First-principles data

Compound & Space group & Functional & Thermal pressure coefficient along the a axis at 300 K [MPa/K] & Compressive thermal stress along b per unit temperature rise in a fixed cell at 300 K [MPa/K] & Compressive thermal stress along c per unit temperature rise in a fixed cell at 300 K [MPa/K] \\
\hline
CaAl$_{2}$O$_{7}$B$_{2}$ & No. 167 & r2SCAN meta-GGA & -0.10 & -0.10 & 0.10 \\
Mg2TeSe & I-42d & r²SCAN+rVV10 & 0.72 & 0.72 & 0.73 \\
GaY$_{3}$O$_{6}$ & No. 36 & r2SCAN meta-GGA & 3.6 & 3.5 & 3.6 \\
Sc6MoO12 & R-3 & r2SCAN meta-GGA & 3.9 & 3.9 & 4.4 \\
YInO3 & P63cm & r2SCAN meta-GGA & 3.1 & 3.1 & 3.1 \\
titanium arsenide & No. 194 & r2SCAN meta-GGA & 3.6 & 3.6 & 3.5 \\
ilmenite magnesium titanate & - & r2SCAN meta-GGA & 4.2 & 4.2 & 4.1 \\
orthorhombic silicon diselenide & - & r²SCAN+rVV10 & 0.86 & 1.2 & 1.2 \\